DFT results

Formula  Case  Method  Remark  Photon energy of the 5th of 5 absorption maxima at the oxygen K edge [eV]
non-crystalline In-Ga oxide of metal composition In:Ga = 1:5  O atom (neighbours Ga at 1.77 Å (which has 4 O), Ga at 1.82 Å (3 O); 2.96 Å from the defect) at an O vacancy (charge 0; the missing O was bonded to 3 Ga; nearest metals Ga at 1.5 Å, Ga at 1.5 Å, Ga at 3.4 Å, Ga at 3.7 Å and Ga at 3.7 Å), broadening width 1 eV, energies corrected to reproduce the experimental peak in ZnO  LAK with a full core hole on r2SCAN geometries  such values missed their lab check; a learned potential made the glass; includes a lasting rearrangement of the glass  546.5